Computed values

Sb_2 on unpassivated Ge(100) p(2×2) (buckled-dimer reconstruction), lowest total energy among the structures sampled, no cluster-surface reaction / DFT (PBEsol) (remark: the same calculation in r2SCAN+rVV10 missed its lab check; may include a change of the surface itself; the intact adatom is only metastable) / binding energy per atom relative to isolated adatoms (positive = bound): 0.62 eV / reaction energy for cluster(N) → cluster(N−1) + isolated adatom, all adsorbed: 1.23 eV
3-atom Mo cluster on bare β-Si<sub>3</sub>N<sub>4</sub>(0001), lowest total energy among the structures sampled, no cluster-surface reaction / rev-vdW-DF2 (remark: the same calculation in r2SCAN+rVV10 missed its lab check; the intact adatom is only metastable; the surface is metastable, as it has a lower form) / binding energy per atom relative to isolated adatoms (positive = bound): 0.22 eV
Co_2 adsorbed on Cl-covered α-cristobalite SiO<sub>2</sub>(101) (4.9 Cl/nm²), lowest total energy among the structures sampled, no cluster-surface reaction / r2SCAN+rVV10 (remark: this method missed its lab check; an atom lies within the surface; includes the cost of raising sunken adatoms to the surface; rests on an intact structure that is metastable against reacting with the surface; the flat form may be barely stable, or a saddle) / binding energy per atom relative to isolated adatoms (positive = bound): 0.66 eV / reaction energy for cluster(N) → cluster(N−1) + isolated adatom, all adsorbed: 1.32 eV
Pt3 adsorbed on single-layer 1T-PtSe<sub>2</sub>, lowest total energy among the structures sampled, no cluster-surface reaction / r2SCAN+rVV10 (remark: this method missed its lab check; rests on an intact structure that is metastable against reacting with the surface) / binding energy per atom relative to isolated adatoms (positive = bound): 0.67 eV / reaction energy for cluster(N) → cluster(N−1) + isolated adatom, all adsorbed: 1.27 eV / formation energy per atom relative to the bulk metal: 2.32 eV / average energy per atom needed to remove all atoms of the cluster from the surface to vacuum as free atoms: 3.79 eV
Pt_3 on clean distorted-cubic TaN(100), lowest total energy among the structures sampled, no cluster-surface reaction / r2SCAN+rVV10 (remark: this method missed its lab check; the program warned about an electronic state; the slab's magnetism may be an artefact; a soft, vacancy-free slab, unlike the real crystal) / binding energy per atom relative to isolated adatoms (positive = bound): 0.50 eV
rhodium cluster (n = 4) on a bare RuO<sub>2</sub>(110) substrate, lowest total energy among the structures sampled, no cluster-surface reaction / r2SCAN+rVV10 (remark: this method missed its lab check; the intact adatom is only metastable; the slab's magnetism may be an artefact; its magnetic state differs between methods) / binding energy per atom relative to isolated adatoms (positive = bound): 1.04 eV / reaction energy for cluster(N) → cluster(N−1) + isolated adatom, all adsorbed: 1.63 eV
a 3-atom Zn cluster on Cu(100), lowest form found, unreacted with the surface / r2SCAN+rVV10 (remark: this method missed its lab check) / binding energy per atom relative to isolated adatoms (positive = bound): 0.11 eV / reaction energy for cluster(N) → cluster(N−1) + isolated adatom, all adsorbed: 0.18 eV / formation energy per atom relative to the bulk metal: -0.15 eV / average energy per atom needed to remove all atoms of the cluster from the surface to vacuum as free atoms: 1.84 eV
Ir(111)-supported Mn6 cluster, lowest total energy among the structures sampled, no cluster-surface reaction / RPBE (remark: the same calculation in r2SCAN+rVV10 missed its lab check) / binding energy per atom relative to isolated adatoms (positive = bound): 0.09 eV / reaction energy for cluster(N) → cluster(N−1) + isolated adatom, all adsorbed: 0.17 eV / average energy per atom needed to remove all atoms of the cluster from the surface to vacuum as free atoms: 3.37 eV / energy to split into supported clusters of 4 and 2 atoms: 0.36 eV / energy to split into supported clusters of 3 and 3 atoms: 0.21 eV
a 5-atom Zn cluster on TiN(111), with a full layer of NH in the places of the next N, lowest form found, unreacted with the surface / r2SCAN+rVV10 (remark: this method missed its lab check; an idealized termination) / binding energy per atom relative to isolated adatoms (positive = bound): 0.44 eV / reaction energy for cluster(N) → cluster(N−1) + isolated adatom, all adsorbed: 0.64 eV / formation energy per atom relative to the bulk metal: 1.04 eV / average energy per atom needed to remove all atoms of the cluster from the surface to vacuum as free atoms: 0.64 eV
cobalt cluster (n = 3) on a bare IrO<sub>2</sub>(110) substrate, lowest total energy among the structures sampled, no cluster-surface reaction / RPBE (remark: the same calculation in r2SCAN+rVV10 missed its lab check; may include a change of the surface itself; rests on an intact structure that is metastable against reacting with the surface; the thin slab distorts) / binding energy per atom relative to isolated adatoms (positive = bound): 0.41 eV / reaction energy for cluster(N) → cluster(N−1) + isolated adatom, all adsorbed: 0.82 eV / formation energy per atom relative to the bulk metal: 0.83 eV / average energy per atom needed to remove all atoms of the cluster from the surface to vacuum as free atoms: 3.52 eV
adsorbed rhenium cluster of 4 atoms on clean monoclinic HfO<sub>2</sub>(-111), lowest total energy among the structures sampled, no cluster-surface reaction / rev-vdW-DF2 (remark: the same calculation in r2SCAN+rVV10 missed its lab check; rests on an intact structure that is metastable against reacting with the surface) / binding energy per atom relative to isolated adatoms (positive = bound): 2.83 eV / reaction energy for cluster(N) → cluster(N−1) + isolated adatom, all adsorbed: 4.07 eV / formation energy per atom relative to the bulk metal: 3.07 eV / average energy per atom needed to remove all atoms of the cluster from the surface to vacuum as free atoms: 5.01 eV / energy to split into supported clusters of 2 and 2 atoms: 4.85 eV
Sn4 adsorbed on single-layer 1T-SnS<sub>2</sub>, lowest total energy among the structures sampled, no cluster-surface reaction / HSE06+D3(BJ)//r2SCAN+rVV10 (remark: the same calculation in r2SCAN+rVV10 missed its lab check; the program warned about an electronic state) / binding energy per atom relative to isolated adatoms (positive = bound): 0.52 eV / average energy per atom needed to remove all atoms of the cluster from the surface to vacuum as free atoms: 2.81 eV / energy to split into supported clusters of 2 and 2 atoms: 1.54 eV
6-atom Ni cluster on CH<sub>3</sub>-terminated Si(111), with one CH<sub>3</sub> per top-layer Si atom, lowest total energy among the structures sampled, no cluster-surface reaction / r2SCAN+rVV10 (remark: this method missed its lab check; an atom lies within the surface; may include a change of the surface itself; the lowest form lies wholly beneath the top layer; a much lower form may have been missed; a larger cell may hold a lower, longer shape; the flat form isn't level) / binding energy per atom relative to isolated adatoms (positive = bound): 0.31 eV / reaction energy for cluster(N) → cluster(N−1) + isolated adatom, all adsorbed: 0.57 eV
a 2-atom Rh cluster on bare hexagonal La2O3(0001), lowest form found, unreacted with the surface / rev-vdW-DF2 (remark: the same calculation in r2SCAN+rVV10 missed its lab check) / binding energy per atom relative to isolated adatoms (positive = bound): 0.52 eV / reaction energy for cluster(N) → cluster(N−1) + isolated adatom, all adsorbed: 1.04 eV / formation energy per atom relative to the bulk metal: 2.91 eV / average energy per atom needed to remove all atoms of the cluster from the surface to vacuum as free atoms: 3.20 eV
antimony cluster (n = 6) on a bare ZrN(100) substrate, lowest total energy among the structures sampled, no cluster-surface reaction / DFT (PBEsol) (remark: the same calculation in r2SCAN+rVV10 missed its lab check; the flat form isn't level) / binding energy per atom relative to isolated adatoms (positive = bound): -0.12 eV / reaction energy for cluster(N) → cluster(N−1) + isolated adatom, all adsorbed: -0.20 eV / average energy per atom needed to remove all atoms of the cluster from the surface to vacuum as free atoms: 3.39 eV / energy to split into supported clusters of 4 and 2 atoms: 0.34 eV / energy to split into supported clusters of 3 and 3 atoms: 0.50 eV
adsorbed magnesium cluster of 2 atoms on the clean W-terminated WC(0001) surface, lowest total energy among the structures sampled, no cluster-surface reaction / r2SCAN+rVV10 (remark: this method missed its lab check) / binding energy per atom relative to isolated adatoms (positive = bound): 0.08 eV / reaction energy for cluster(N) → cluster(N−1) + isolated adatom, all adsorbed: 0.17 eV / formation energy per atom relative to the bulk metal: -0.25 eV / average energy per atom needed to remove all atoms of the cluster from the surface to vacuum as free atoms: 2.07 eV
a 6-atom Mg cluster on Ti(0001), lowest form found, unreacted with the surface / r2SCAN+rVV10 (remark: this method missed its lab check; a larger cell may hold a lower, longer shape; the slab's magnetism may be an artefact) / binding energy per atom relative to isolated adatoms (positive = bound): -0.07 eV / reaction energy for cluster(N) → cluster(N−1) + isolated adatom, all adsorbed: -0.06 eV / formation energy per atom relative to the bulk metal: -0.25 eV / average energy per atom needed to remove all atoms of the cluster from the surface to vacuum as free atoms: 2.07 eV / energy to split into supported clusters of 3 and 3 atoms: -0.03 eV
Ta(110)-supported Mn4 cluster, lowest total energy among the structures sampled, no cluster-surface reaction / r2SCAN+rVV10 (remark: this method missed its lab check) / binding energy per atom relative to isolated adatoms (positive = bound): 0.08 eV / reaction energy for cluster(N) → cluster(N−1) + isolated adatom, all adsorbed: 0.13 eV / average energy per atom needed to remove all atoms of the cluster from the surface to vacuum as free atoms: 3.53 eV / energy to split into supported clusters of 2 and 2 atoms: 0.25 eV
2-atom Al cluster on bare C54-TiSi<sub>2</sub>(001), lowest total energy among the structures sampled, no cluster-surface reaction / RPBE (remark: the same calculation in r2SCAN+rVV10 missed its lab check; rests on an intact structure that is metastable against reacting with the surface; the thin slab distorts; the surface is metastable, as it has a lower form) / binding energy per atom relative to isolated adatoms (positive = bound): 0.32 eV / reaction energy for cluster(N) → cluster(N−1) + isolated adatom, all adsorbed: 0.64 eV
Mg 5-mer on monolayer hexagonal BN, lowest total energy among the structures sampled, no cluster-surface reaction / r2SCAN+rVV10 (remark: this method missed its lab check; a larger cell may hold a lower, longer shape) / binding energy per atom relative to isolated adatoms (positive = bound): 0.41 eV / reaction energy for cluster(N) → cluster(N−1) + isolated adatom, all adsorbed: 0.44 eV / formation energy per atom relative to the bulk metal: 1.27 eV / average energy per atom needed to remove all atoms of the cluster from the surface to vacuum as free atoms: 0.55 eV / energy to split into supported clusters of 3 and 2 atoms: 1.25 eV
5-atom Mg cluster on bare β-Mo<sub>2</sub>N(001), lowest total energy among the structures sampled, no cluster-surface reaction / RPBE (remark: the same calculation in r2SCAN+rVV10 missed its lab check; a larger cell may hold a lower, longer shape) / binding energy per atom relative to isolated adatoms (positive = bound): 0.36 eV / reaction energy for cluster(N) → cluster(N−1) + isolated adatom, all adsorbed: 0.40 eV / formation energy per atom relative to the bulk metal: -0.18 eV / average energy per atom needed to remove all atoms of the cluster from the surface to vacuum as free atoms: 1.51 eV / energy to split into supported clusters of 3 and 2 atoms: 0.72 eV
a 3-atom Pd cluster on 4H-SiC(0001), with one H on each top Si atom, lowest form found, including any reaction with the surface / rev-vdW-DF2 (remark: the same calculation in r2SCAN+rVV10 missed its lab check; it reacts with the surface, and a lower structure may well be missing) / binding energy per atom relative to isolated adatoms (positive = bound): 0.61 eV / formation energy per atom relative to the bulk metal: 0.98 eV / average energy per atom needed to remove all atoms of the cluster from the surface to vacuum as free atoms: 3.04 eV
adsorbed ruthenium cluster of 4 atoms on clean monoclinic WO<sub>3</sub>(001), lowest total energy among the structures sampled, no cluster-surface reaction / DFT (PBEsol) (remark: the same calculation in r2SCAN+rVV10 missed its lab check; the flat form isn't level) / binding energy per atom relative to isolated adatoms (positive = bound): 1.07 eV / formation energy per atom relative to the bulk metal: 2.31 eV / average energy per atom needed to remove all atoms of the cluster from the surface to vacuum as free atoms: 5.46 eV / energy to split into supported clusters of 2 and 2 atoms: 1.86 eV
Pd_6 cluster supported on a MoSe<sub>2</sub> monolayer, lowest total energy among the structures sampled, no cluster-surface reaction / rev-vdW-DF2 (remark: the same calculation in r2SCAN+rVV10 missed its lab check) / binding energy per atom relative to isolated adatoms (positive = bound): 0.35 eV / reaction energy for cluster(N) → cluster(N−1) + isolated adatom, all adsorbed: 0.50 eV / formation energy per atom relative to the bulk metal: 1.51 eV / average energy per atom needed to remove all atoms of the cluster from the surface to vacuum as free atoms: 2.52 eV / energy to split into supported clusters of 4 and 2 atoms: 0.93 eV / energy to split into supported clusters of 3 and 3 atoms: 1.03 eV